α-cristobalite SiO2(101) with 4.9 single silanols per nm², band of the Hf-O stretch of OH bonded to Hf (mixed with the bend of OH bonded to Hf; the 3rd highest in wavenumber of 3 such; 2 modes per cell) at the reacting site before the step Hf-O-H* + TiCl4 → Hf-O-TiCl3* + HCl (earlier: HfCl4 binds at O-H and loses Cl as HCl, then H2O replaces the grafted group's Cl with OH, releasing HCl (three times)), 1.6 nm² cell | rev-vdW-DF2 (remark: such values missed their lab check in r2SCAN+rVV10) | harmonic wavenumber (intensity-weighted mean) 531 cm-1